Simulation summary

formula; case; functional; remark; energy of the heaped or upright form less the flat-lying form [eV]
a 5-atom Mg cluster on α-cristobalite SiO2(101) with 2.4 OSiMe3 and 2.4 OH per nm²; unreacted with the surface; rev-vdW-DF2; "the same calculation in r2SCAN+rVV10 missed its lab check; may include a change of the surface itself; an atom lies within the surface; rests on an intact structure that is metastable against reacting with the surface; the flat form isn't level"; -0.60